Simulation summary

Formula & Case & Method & Remark & Result \\
\hline
amorphous In-Zn oxide (In:Zn = 1:3) & Zn atom (bonded to 4 O; 3.94 Å from the defect) at two interstitial H from a split H2 (charge 0; as one H on metal and a hydroxyl; the metals nearest to either H are Zn at 1.6 Å, Zn at 1.7 Å, Zn at 2.5 Å, Zn at 2.5 Å and In at 2.7 Å) & HSE06 on r²SCAN geometries & such values missed their lab check; a learned potential made the glass; includes a lasting rearrangement of the glass & ⁶⁷Zn C_Q -19.8 MHz \\
amorphous Ga-Zn oxide (Ga:Zn = 1:5) & Zn atom (bonded to 4 O at 1.96 to 2.01 Å), defect-free, quenched sample 3 & HSE06 on r²SCAN geometries & such values missed their lab check; a learned potential made the glass; the sign means little, as η is near 1 & ⁶⁷Zn C_Q 7.9 MHz \\
amorphous InGaZnO$_4$ & Zn atom (bonded to 4 O; 2.44 Å from the defect) at interstitial H (charge -1; as H on metal; nearest metals In at 1.8 Å, In at 2.2 Å, Zn at 2.4 Å, Ga at 3.1 Å and Ga at 3.3 Å) & r2SCAN & such values missed their lab check; a learned potential made the glass; usually not the lowest form at this charge; includes a lasting rearrangement of the glass & ⁶⁷Zn C_Q -21.4 MHz; asymmetry parameter η of the electric field gradient tensor 0.43 \\
amorphous InGaZnO_x (In/Ga/Zn molar ratio 1/3/6) & Zn atom (bonded to 4 O; 3.68 Å from the defect) at an O vacancy (charge 0; the missing O was bonded to 2 Ga and 1 Zn; nearest metals Ga at 1.0 Å, Ga at 2.0 Å, Zn at 2.4 Å, Zn at 3.1 Å and Zn at 3.6 Å) & LAK on r²SCAN geometries & such values missed their lab check; a learned potential made the glass & ⁶⁷Zn C_Q -35.0 MHz \\
amorphous oxide of In and Zn in the atomic ratio 1:2 & Zn atom (bonded to 4 O; 3.68 Å from the defect) at an O vacancy (charge 0; the missing O was bonded to 2 In and 2 Zn; nearest metals Zn at 1.7 Å, In at 2.1 Å, In at 2.1 Å, Zn at 2.7 Å and Zn at 3.3 Å) & LAK on r²SCAN geometries & such values missed their lab check; a learned potential made the glass; it may ionize in a larger cell & ⁶⁷Zn C_Q 16.2 MHz \\
amorphous oxide of Ga and Zn in the atomic ratio 2:1 & Zn atom (bonded to 4 O; 2.60 Å from the defect) at interstitial H (charge +1; as a hydroxyl; nearest metals Ga at 2.3 Å, Ga at 2.4 Å, Ga at 2.6 Å, Zn at 2.6 Å and Zn at 3.0 Å) & LAK on r²SCAN geometries & such values missed their lab check; a learned potential made the glass & ⁶⁷Zn C_Q 25.9 MHz \\
amorphous oxide of Ga and Zn in the atomic ratio 1:2 & Zn atom (bonded to 4 O; 3.40 Å from the defect) at interstitial H (charge -1; as a hydroxyl; nearest metals Zn at 2.2 Å, Zn at 2.4 Å, Zn at 2.4 Å, Zn at 2.4 Å and Zn at 2.7 Å) & LAK on r²SCAN geometries & such values missed their lab check; a learned potential made the glass; metals trap two of the electrons, and in HSE06 such forms are almost never as stable as charge +1; includes a lasting rearrangement of the glass & ⁶⁷Zn C_Q -13.4 MHz \\
amorphous InGaZnO_x (In/Ga/Zn molar ratio 2/1/3) & Zn atom (bonded to 5 O; 3.32 Å from the defect) at two interstitial H from a split H2 (charge 0; as one H on metal and a hydroxyl; the metals nearest to either H are Zn at 1.7 Å, Zn at 1.8 Å, Zn at 2.2 Å, In at 2.6 Å and In at 2.8 Å) & LAK on r²SCAN geometries & such values missed their lab check; a learned potential made the glass & ⁶⁷Zn C_Q -19.8 MHz \\
amorphous In-Ga-Zn oxide (In:Ga:Zn = 1:4:1) & Zn atom (bonded to 4 O at 1.89 to 2.15 Å), defect-free, quenched sample 5 & HSE06 on r²SCAN geometries & such values missed their lab check; a learned potential made the glass & ⁶⁷Zn C_Q -31.2 MHz \\
amorphous In-Zn oxide (In:Zn = 2:1) & Zn atom (bonded to 4 O at 1.91 to 2.06 Å) (the lower in coupling of 2 such), defect-free, quenched sample 5 & HSE06 on r²SCAN geometries & such values missed their lab check; a learned potential made the glass & ⁶⁷Zn C_Q -23.6 MHz \\
amorphous oxide of In and Zn in the atomic ratio 1:5 & Zn atom (bonded to 4 O; 3.70 Å from the defect) at an O vacancy (charge +2; the missing O was bonded to 2 In and 2 Zn; nearest metals Zn at 2.0 Å, In at 2.4 Å, Zn at 2.6 Å, In at 2.9 Å and Zn at 3.3 Å) & r2SCAN & such values missed their lab check; a learned potential made the glass & ⁶⁷Zn C_Q -12.1 MHz; asymmetry parameter η of the electric field gradient tensor 0.67 \\
amorphous InGaZnO_x (In/Ga/Zn molar ratio 5/1/6) & Zn atom (bonded to 5 O at 1.95 to 2.24 Å), melt-quench model no. 5, without defects & HSE06 on r²SCAN geometries & such values missed their lab check; a learned potential made the glass; the sign means little, as η is near 1 & ⁶⁷Zn C_Q -25.5 MHz \\
amorphous oxide of Ga and Zn in the atomic ratio 1:1 & Zn atom (bonded to 4 O at 1.89 to 2.08 Å), melt-quench model no. 3, without defects & HSE06 on r²SCAN geometries & such values missed their lab check; a learned potential made the glass; the sign means little, as η is near 1 & ⁶⁷Zn C_Q 18.9 MHz \\
amorphous InGaZnO_x (In/Ga/Zn molar ratio 2/3/1) & Zn atom (bonded to 4 O; 4.00 Å from the defect) at interstitial H (charge -1; as H on metal; nearest metals Ga at 1.6 Å, Ga at 2.3 Å, Ga at 2.5 Å, Ga at 2.7 Å and Ga at 3.0 Å) & HSE06 on r²SCAN geometries & such values missed their lab check; a learned potential made the glass; usually not the lowest form at this charge & ⁶⁷Zn C_Q 21.1 MHz \\
amorphous InGaZnO_x (In/Ga/Zn molar ratio 3/1/2) & Zn atom (bonded to 5 O; 3.74 Å from the defect) at an O vacancy (charge 0; the missing O was bonded to 4 In; nearest metals In at 2.0 Å, In at 2.1 Å, In at 2.2 Å, In at 2.6 Å and Ga at 3.5 Å) & LAK on r²SCAN geometries & such values missed their lab check; a learned potential made the glass; includes a lasting rearrangement of the glass & ⁶⁷Zn C_Q 17.9 MHz \\
amorphous In-Ga-Zn oxide (In:Ga:Zn = 1:2:1) & Zn atom (bonded to 4 O; 2.40 Å from the defect) at interstitial H (charge -1; as a hydroxyl; nearest metals Zn at 2.3 Å, Zn at 2.4 Å, Zn at 2.6 Å, Ga at 2.8 Å and Ga at 3.5 Å) & LAK on r²SCAN geometries & such values missed their lab check; a learned potential made the glass; metals trap two of the electrons, and in HSE06 such forms are almost never as stable as charge +1; includes a lasting rearrangement of the glass; the sign means little, as η is near 1 & ⁶⁷Zn C_Q 20.9 MHz \\
amorphous InGaZnO_x (In/Ga/Zn molar ratio 1/1/2) & Zn atom (bonded to 5 O; 3.86 Å from the defect) at an O vacancy with one H 2.2 Å away (charge -1; as H on metal; the missing O was bonded to 2 Ga and 1 Zn; the metals nearest to the vacant site are Ga at 1.6 Å, Zn at 1.7 Å, Ga at 2.7 Å, Zn at 3.1 Å and Zn at 3.2 Å) & r2SCAN & such values missed their lab check; a learned potential made the glass; metals trap two of the electrons, and in HSE06 such forms are almost never as stable as charge +1; includes a lasting rearrangement of the glass & ⁶⁷Zn C_Q 20.7 MHz; asymmetry parameter η of the electric field gradient tensor 0.66 \\
amorphous InGaZnO_x (In/Ga/Zn molar ratio 4/2/3) & Zn atom (with a share of the trapped electrons; neighbours O at 1.93, 2.00 and 2.08 Å; nearest metal In at 2.52 Å; 1.8 Å from the defect) at an O vacancy with one H 2.7 Å away (charge -1; as H on metal; the missing O was bonded to 1 In, 1 Ga and 1 Zn; the metals nearest to the vacant site are Zn at 1.8 Å, In at 1.8 Å, In at 2.8 Å, In at 2.9 Å and Ga at 3.1 Å) & LAK on r²SCAN geometries & such values missed their lab check; a learned potential made the glass; metals trap two of the electrons, and in HSE06 such forms are almost never as stable as charge +1 & ⁶⁷Zn C_Q 16.5 MHz; asymmetry parameter η of the electric field gradient tensor 0.51 \\